First-principles data

Within HSEsol, a (010)-oriented Mg3In2Ga surface (Cmmm) (6.8 Å film) (remark: doubtful) is found to have an electron work function of 4.0 eV.